Simulation summary

Y$_2$ZrGa$_2$ in P4/mbm by r2SCAN => incompressibility 78 GPa
VAlGe in Fdd2 by r2SCAN => incompressibility 119 GPa
Sc$_2$Mg$_2$IrIn$_6$ in P4/mmm by r2SCAN => incompressibility 74 GPa
Ba$_2$AgAu$_3$As$_4$ in P$\bar{4}$m2 by r2SCAN => incompressibility 74 GPa
Ti3Fe2Co in P4/mmm by r2SCAN => incompressibility 135 GPa
La$_2$Ir$_4$Ga$_3$Ge in P$\bar{4}$m2 by r2SCAN => incompressibility 148 GPa
Hf$_4$C$_2$Bi in R$\bar{3}$m by r2SCAN => incompressibility 137 GPa
Ni$_8$Ru in I4/mmm by r2SCAN => incompressibility 221 GPa
Ca2CuAg in P21/m by r2SCAN => incompressibility 39 GPa
sodalite (Na$_4$Al$_3$Si$_3$O$_{12}$Cl) by r2SCAN => incompressibility 59 GPa [lab value: bulk modulus 52 GPa (sodalite, single crystal, K' assumed 4, DAC single-crystal XRD)]
Li$_2$HfN$_2$ in P$\bar{3}$m1 by r2SCAN => incompressibility 146 GPa
LuYSi2O7 in C2 by r2SCAN => incompressibility 153 GPa